HSE06 run on MgO (space group Fm-3m), Os on Mg's site, net spin 2 μB at charge +2 and 1 μB at charge +1 (remark: such values missed their lab check) finished: Franck–Condon shift d_FC in charge state +2, from the geometry of charge state +1 = 1.16 eV, Huang-Rhys parameter for charge state +2, from the relaxed geometry of charge state +1 = 14, effective phonon frequency ħΩ for charge state +2 in the +2/+1 configuration coordinate diagram = 78 meV, Franck–Condon shift d_FC in charge state +1, from the geometry of charge state +2 = 1.18 eV, Huang-Rhys parameter for charge state +1, from the relaxed geometry of charge state +2 = 15, effective phonon frequency ħΩ for charge state +1 in the +2/+1 configuration coordinate diagram = 76 meV
DD-r2SCAN run on baddeleyite-type hafnium(IV) oxide, defect pair of an O-site vacancy and a Ti atom occupying a Hf lattice site (V_O–Ti_Hf), O site type: 3 × Hf at mean 2.08 Å, spin polarization 2 μB at q = 0 and 1 μB at q = -1, metastable minimum used for q = -1 (remark: such values missed their lab check) finished: Franck–Condon shift d_FC in charge state 0, from the geometry of charge state -1 = 1.03 eV, Huang-Rhys parameter for charge state 0, from the relaxed geometry of charge state -1 = 32, effective phonon frequency ħΩ for charge state 0 in the 0/-1 configuration coordinate diagram = 26 meV, Franck–Condon shift d_FC in charge state -1, from the geometry of charge state 0 = 0.87 eV, Huang-Rhys parameter for charge state -1, from the relaxed geometry of charge state 0 = 28, effective phonon frequency ħΩ for charge state -1 in the 0/-1 configuration coordinate diagram = 24 meV
r²SCAN run on beta-gallium sesquioxide (space group C2/m), interstitial O (O_i), M_tot = 1 μ_B at q = -1, M_tot = 0 μ_B at q = -2, metastable state at q = -2 (remark: one charge is never the lowest (negative U); a lower electronic state was found; such values missed their lab check) finished: Franck–Condon shift d_FC in charge state -1, from the geometry of charge state -2 = 1.61 eV, Huang-Rhys parameter for charge state -1, from the relaxed geometry of charge state -2 = 59, effective phonon frequency ħΩ for charge state -1 in the -1/-2 configuration coordinate diagram = 24 meV, Franck–Condon shift d_FC in charge state -2, from the geometry of charge state -1 = 1.89 eV, Huang-Rhys parameter for charge state -2, from the relaxed geometry of charge state -1 = 52, effective phonon frequency ħΩ for charge state -2 in the -1/-2 configuration coordinate diagram = 33 meV
r²SCAN run on hafnium zirconate (space group Pc), defect pair of interstitial H and a Ta atom occupying a Hf lattice site (H_i–Ta_Hf), net spin moment: 0 μB for charge -2, 1 μB for charge -3 (remark: such values missed their lab check) finished: Franck–Condon shift d_FC in charge state -2, from the geometry of charge state -3 = 0.71 eV, Huang-Rhys parameter for charge state -2, from the relaxed geometry of charge state -3 = 17, effective phonon frequency ħΩ for charge state -2 in the -2/-3 configuration coordinate diagram = 31 meV, effective phonon frequency ħΩ for charge state -3 in the -2/-3 configuration coordinate diagram = 29 meV
DD-r2SCAN run on monoclinic ZrO2 (space group P21/c), interstitial O, net spin 0 μB at charge 0 and 1 μB at charge -1 (remark: a lower electronic state was found; one charge is never the lowest (negative U); from an extrapolated curve; such values missed their lab check) finished: Franck–Condon shift d_FC in charge state -1, from the geometry of charge state 0 = 3.91 eV
DD-r2SCAN run on diamond cubic Si (space group Fd-3m), Au on Si's site next to interstitial Si, net spin 1 μB at charge 0 and 0 μB at charge -1, in a metastable form at charge -1 (remark: it has rearranged away from the named sites; one charge is never the lowest (negative U); such values missed their lab check) finished: Franck–Condon shift d_FC in charge state 0, from the geometry of charge state -1 = 0.01 eV, Huang-Rhys parameter for charge state 0, from the relaxed geometry of charge state -1 = 0.24, effective phonon frequency ħΩ for charge state 0 in the 0/-1 configuration coordinate diagram = 34 meV, Franck–Condon shift d_FC in charge state -1, from the geometry of charge state 0 = 0.01 eV, Huang-Rhys parameter for charge state -1, from the relaxed geometry of charge state 0 = 0.23, effective phonon frequency ħΩ for charge state -1 in the 0/-1 configuration coordinate diagram = 33 meV
HSE06 run on beta-trisilicon tetranitride, defect pair of a Si antisite on the N site and an Al atom occupying a Si lattice site (Si_N–Al_Si), N site type: 3 × Si at mean 1.73 Å, spin polarization 1 μB at q = +3 and 0 μB at q = +2, metastable minimum used for q = +2 (remark: one charge is never the lowest (negative U); such values missed their lab check) finished: Franck–Condon shift d_FC in charge state +3, from the geometry of charge state +2 = 1.12 eV, Huang-Rhys parameter for charge state +3, from the relaxed geometry of charge state +2 = 19, effective phonon frequency ħΩ for charge state +3 in the +3/+2 configuration coordinate diagram = 51 meV, Franck–Condon shift d_FC in charge state +2, from the geometry of charge state +3 = 1.27 eV, Huang-Rhys parameter for charge state +2, from the relaxed geometry of charge state +3 = 25, effective phonon frequency ħΩ for charge state +2 in the +3/+2 configuration coordinate diagram = 45 meV
HISS run on anatase TiO2 (space group I41/amd), Fe on Ti's site, net spin 3 μB at charge +1 and 4 μB at charge 0 (remark: the same atoms are lower as another defect; such values missed their lab check) finished: Franck–Condon shift d_FC in charge state +1, from the geometry of charge state 0 = 0.98 eV, Huang-Rhys parameter for charge state +1, from the relaxed geometry of charge state 0 = 16, effective phonon frequency ħΩ for charge state +1 in the +1/0 configuration coordinate diagram = 55 meV, Franck–Condon shift d_FC in charge state 0, from the geometry of charge state +1 = 1.21 eV, Huang-Rhys parameter for charge state 0, from the relaxed geometry of charge state +1 = 18, effective phonon frequency ħΩ for charge state 0 in the +1/0 configuration coordinate diagram = 61 meV
HSE06 run on wurtzite gallium mononitride (space group P63mc), defect pair of a Be atom occupying a Ga lattice site and a B atom occupying a Ga lattice site (Be_Ga–B_Ga), net spin moment: 1 μB for charge 0, 0 μB for charge -1 (remark: the pair isn't bound at some charges; from an extrapolated curve; such values missed their lab check) finished: Franck–Condon shift d_FC in charge state 0, from the geometry of charge state -1 = 1.23 eV, Huang-Rhys parameter for charge state 0, from the relaxed geometry of charge state -1 = 29
HSE06 run on rutile tin(IV) oxide, Ni atom occupying a Sn lattice site (Ni_Sn), net spin moment: 3 μB for charge -1, 2 μB for charge -2 (remark: the spin is unsure; such values missed their lab check) finished: Franck–Condon shift d_FC in charge state -1, from the geometry of charge state -2 = 0.72 eV, Huang-Rhys parameter for charge state -1, from the relaxed geometry of charge state -2 = 11, effective phonon frequency ħΩ for charge state -1 in the -1/-2 configuration coordinate diagram = 60 meV, Franck–Condon shift d_FC in charge state -2, from the geometry of charge state -1 = 0.72 eV, Huang-Rhys parameter for charge state -2, from the relaxed geometry of charge state -1 = 11, effective phonon frequency ħΩ for charge state -2 in the -1/-2 configuration coordinate diagram = 59 meV
HSE06 run on wurtzite AlN (space group P63mc), Pd on Al's site, net spin 1 μB at charge +2 and 2 μB at charge +1 (remark: such values missed their lab check) finished: Franck–Condon shift d_FC in charge state +2, from the geometry of charge state +1 = 0.54 eV, Huang-Rhys parameter for charge state +2, from the relaxed geometry of charge state +1 = 8.4, effective phonon frequency ħΩ for charge state +2 in the +2/+1 configuration coordinate diagram = 51 meV, Franck–Condon shift d_FC in charge state +1, from the geometry of charge state +2 = 0.61 eV, Huang-Rhys parameter for charge state +1, from the relaxed geometry of charge state +2 = 9.2, effective phonon frequency ħΩ for charge state +1 in the +2/+1 configuration coordinate diagram = 54 meV
DD-r2SCAN run on cubic Y2O3 (space group Ia-3), Sb on Y's site, on the Y site with 6 O neighbours at a mean 2.28 Å, net spin 0 μB at charge 0 and 1 μB at charge -1, in a metastable form at charge -1 (remark: one charge is never the lowest (negative U); from an extrapolated curve; such values missed their lab check) finished: Franck–Condon shift d_FC in charge state -1, from the geometry of charge state 0 = 2.09 eV, Huang-Rhys parameter for charge state -1, from the relaxed geometry of charge state 0 = 91
r²SCAN run on c-diindium trioxide, Se atom occupying an O lattice site (Se_O), net spin moment: 0 μB for charge +4, 1 μB for charge +3 (remark: it has rearranged away from the named sites; one charge is never the lowest (negative U); from an extrapolated curve; such values missed their lab check) finished: Franck–Condon shift d_FC in charge state +3, from the geometry of charge state +4 = 1.54 eV, Huang-Rhys parameter for charge state +3, from the relaxed geometry of charge state +4 = 64
HISS run on wurtzite zinc monoxide, defect pair of a Zn-site vacancy and a N atom occupying an O lattice site (V_Zn–N_O), net spin moment: 1 μB for charge +2, 2 μB for charge +1 (remark: one charge is never the lowest (negative U); the same atoms are lower as another defect; it has rearranged away from the named sites; from an extrapolated curve; such values missed their lab check) finished: Franck–Condon shift d_FC in charge state +2, from the geometry of charge state +1 = 2.24 eV, Franck–Condon shift d_FC in charge state +1, from the geometry of charge state +2 = 4.21 eV